Simulation summary

r2SCAN+rVV10 predicts that LiSrSeCl (R-3m) has a computed Eg^dir of 4.13 eV.
HSE06 hybrid DFT predicts that dolomite-type MgCd(CO3)2 (R-3) has a computed Eg^dir of 6.51 eV and a computed Eg (with SOC) of 5.69 eV.
HSE06 hybrid DFT gives AlAs3NaSr2 (C2/m) a computed Eg^dir of 0.62 eV, a computed Eg (with SOC) of 0.60 eV and a computed smallest same-k valence-to-conduction gap with SOC of 0.60 eV.
HSE06 hybrid DFT gives Cd2GaNaTe4 (I-42m) a computed Eg^dir of 1.79 eV, a computed Eg (with SOC) of 1.55 eV and a computed smallest same-k valence-to-conduction gap with SOC of 1.55 eV.